Computed values

GGA-PBE predicts that Rb3Na2Br5 (space group I4/mmm) has an electron effective mass of 0.39 mₑ.
GGA-PBEsol gives NaSbTe2 (space group R-3m) (+3.6% uniaxial strain along [0001]) an electron effective mass of 0.13 mₑ.
optB88-vdW predicts that Zn3S2Se (space group P3m1) (+3% biaxial strain in the (0001) plane) has an electron effective mass of 0.13 mₑ.
r2SCAN+rVV10 predicts that MgZn5O6 (space group C222) (+1.5% uniaxial strain along [001]) has an electron effective mass of 0.22 mₑ.
GGA-PBE gives NbS2Cl2 (space group C2/m) (-1.2% uniaxial strain along [001]) an electron effective mass of 1.04 mₑ.
r2SCAN+rVV10 gives H4MnO2Br2 (space group C2/m) (remark: not the ground state; doubtful) an electron effective mass of 1.83 mₑ.
DFT-LDA predicts that ScZnAlO4 (space group R3m) (+1.5% biaxial strain in the (0001) plane, other dimensions held) has an electron effective mass of 0.41 mₑ.
GGA-PBEsol gives ScCu3Se3 (space group R-3) (at 15 GPa) an electron effective mass of 0.62 mₑ.